Within DFT (r2SCAN), triclinic ordered AlP0.4Sb0.4As0.2 [P1] is found to have an average ε∞ of 8.917 and an orientationally averaged refractive index in the long-wavelength limit of 2.986.
ZnAlNO [Pmc21] was studied in AM05, where its average ε∞ equals 4.489 and its orientationally averaged refractive index in the long-wavelength limit equals 2.119.
orthorhombic PbHgS [Pmn21] was studied in HLE16, where its average ε∞ equals 8.669 and its orientationally averaged refractive index in the long-wavelength limit equals 2.944.
monoclinic Ga2HgSe2 [C2/m] was studied in DFT-PBEsol (remark: doubtful), where its average ε∞ equals 8.544 and its orientationally averaged refractive index in the long-wavelength limit equals 2.923.
When ZnSe (F-43m) is measured, the electronic permittivity is 5.9 (cubic) and the refractive index is 2.6 (cubic, single crystal, at 633 nm). zinc-blende ZnSe was studied in DFT (LDA) (remark: doubtful), where its average ε∞ equals 7.489 and its orientationally averaged refractive index in the long-wavelength limit equals 2.736.
Within HLE16, Li3Y2ScS3Te3 [P31m] is found to have an average ε∞ of 5.643 and an orientationally averaged refractive index in the long-wavelength limit of 2.375.
Within DFT-PBEsol, cubic CsLiSO4 (lithium caesium sulphate) [F-43m] is found to have an average ε∞ of 2.370, an orientationally averaged refractive index in the long-wavelength limit of 1.540 and a linear birefringence (e-ray index minus o-ray index) of 0.000.
monoclinic Tl3La3SeS2Te3 [Cm] was studied in DFT-PBEsol, where its average ε∞ equals 8.891 and its orientationally averaged refractive index in the long-wavelength limit equals 2.982.
monoclinic SnSiGe3O9 [C2] was studied in DFT (r2SCAN), where its average ε∞ equals 3.636 and its orientationally averaged refractive index in the long-wavelength limit equals 1.907.
Within DFT-PBEsol, rhombohedral Sn2AlNaO6 [R3] is found to have an average ε∞ of 4.179 and an orientationally averaged refractive index in the long-wavelength limit of 2.044.
monoclinic Ca5B3O9F [Cm] (under an applied pressure of 6 GPa) was studied in DFT-PBEsol, where its average ε∞ equals 3.045 and its orientationally averaged refractive index in the long-wavelength limit equals 1.745.
rhombohedral WBi6O12 [R-3] (strained +1.5% in shear between [1-100] and [11-20]) was studied in r2SCAN+D3(BJ), where its average ε∞ equals 6.026 and its orientationally averaged refractive index in the long-wavelength limit equals 2.455.
trigonal SnTlScBr6 [P312] (ε_[1-100] = +1.5%, uniaxial) was studied in DFT (r2SCAN), where its average ε∞ equals 4.139 and its orientationally averaged refractive index in the long-wavelength limit equals 2.034.
Within DFT (LDA), tetragonal ordered Sr0.5Ca0.5Cl2 [P4/mmm] (superlattice with 1/1 periodicity) is found to have an average ε∞ of 3.169, an orientationally averaged refractive index in the long-wavelength limit of 1.780 and a linear birefringence (e-ray index minus o-ray index) of 0.002.
Within DFT (r2SCAN), tetragonal ordered Cs0.5K0.5LiTe [P4mm] is found to have an average ε∞ of 4.132, an orientationally averaged refractive index in the long-wavelength limit of 2.033 and a linear birefringence (e-ray index minus o-ray index) of -0.073.
hexagonal GaRbPH [P63mc] (using the RbAlPH cell parameters) was studied in r2SCAN+D3(BJ), where its average ε∞ equals 5.817, its orientationally averaged refractive index in the long-wavelength limit equals 2.412 and its linear birefringence (e-ray index minus o-ray index) equals -0.496.
orthorhombic ordered LaSe0.5S1.5 [Imm2] was studied in DFT (r2SCAN), where its average ε∞ equals 5.859 and its orientationally averaged refractive index in the long-wavelength limit equals 2.421.
Within DFT (r2SCAN), triclinic GaAg2BSeS3 [P1] is found to have an average ε∞ of 7.018 and an orientationally averaged refractive index in the long-wavelength limit of 2.649.
Within DFT-PBEsol, trigonal PbMgSe2 [P-3m1] (remark: doubtful) is found to have an average ε∞ of 11.73, an orientation-averaged phonon thermal conductivity at 300 K of 1.701 W/(m K), a lattice thermal conductivity perpendicular to the c axis at 300 K of 1.642 W/(m K), a c-axis κ_lat at 300 K of 1.818 W/(m K), a Tr(κL)/3 at 300 K with zero isotopic mass variance of 1.712 W/(m K) and an orientationally averaged refractive index in the long-wavelength limit of 3.425.
Within DFT (r2SCAN), monoclinic AgLu3O6 [P2/m] (remark: doubtful) is found to have an average ε∞ of 5.441 and an orientationally averaged refractive index in the long-wavelength limit of 2.333.
orthorhombic ordered AlAs0.2Sb0.8 [Imm2] was studied in DFT-PBEsol (remark: doubtful), where its average ε∞ equals 11.76, its orientation-averaged phonon thermal conductivity at 300 K equals 25.07 W/(m K), its Tr(κL)/3 at 300 K with zero isotopic mass variance equals 25.41 W/(m K) and its orientationally averaged refractive index in the long-wavelength limit equals 3.429.
orthorhombic La2MgBaO5 [Immm] was studied in DFT-PBEsol, where its average ε∞ equals 4.618 and its orientationally averaged refractive index in the long-wavelength limit equals 2.149.
Within DFT-PBEsol, orthorhombic CdRbKFCl3 [Imm2] is found to have an average ε∞ of 2.766 and an orientationally averaged refractive index in the long-wavelength limit of 1.663.
Within AM05, BaPtSeO6 [P312] is found to have an average ε∞ of 4.640, an orientationally averaged refractive index in the long-wavelength limit of 2.154 and a linear birefringence (e-ray index minus o-ray index) of -0.445.
Within DFT (r2SCAN), monoclinic ordered BeSiP1.5Sb0.5 [C2] (remark: doubtful) is found to have an average ε∞ of 9.930 and an orientationally averaged refractive index in the long-wavelength limit of 3.151.
Within DFT-PBEsol, monoclinic ordered Ba0.5Sr1.5MgSbAs [Cm] (remark: doubtful) is found to have an average ε∞ of 9.960 and an orientationally averaged refractive index in the long-wavelength limit of 3.156.
Within DFT-PBEsol, cubic ordered Cs0.75Na0.25Au [Pm-3m] (remark: doubtful) is found to have an average ε∞ of 4.816 and an orientationally averaged refractive index in the long-wavelength limit of 2.195.
cubic SiC2N4 [Pn-3m] (under an applied pressure of 2 GPa) was studied in DFT (LDA), where its average ε∞ equals 2.619, its orientationally averaged refractive index in the long-wavelength limit equals 1.618 and its linear birefringence (e-ray index minus o-ray index) equals 0.000.
orthorhombic Al3Ir3TiHf2Mg3 [Imm2] was studied in DFT-PBEsol (remark: doubtful), where its average ε∞ equals 19.19 and its orientationally averaged refractive index in the long-wavelength limit equals 4.381.
monoclinic HfRbCsBr4I2 [Cm] was studied in DFT-PBEsol, where its average ε∞ equals 3.787 and its orientationally averaged refractive index in the long-wavelength limit equals 1.946.
Within r2SCAN+D3(BJ)-ATM, trigonal Mg5CaP4 [P-3m1] (+0.8% equibiaxial strain in (0001)) is found to have an average ε∞ of 7.434, an orientationally averaged refractive index in the long-wavelength limit of 2.727 and a linear birefringence (e-ray index minus o-ray index) of 0.076.
Within DFT-PBEsol, monoclinic BiLuO4 [C2/c] (remark: doubtful) is found to have an average ε∞ of 7.374 and an orientationally averaged refractive index in the long-wavelength limit of 2.716.